Computed values

When the orthorhombic VW2Si6(0 1 0) surface (space group Immm) (3.9 Å film) is calculated with PBEsol, the density of states within about 0.2 eV of the Fermi level is 1.156 states/eV per atom, the spin polarisation near the Fermi level is 11.22 % and the largest spin moment on one atom is 0.773 μB.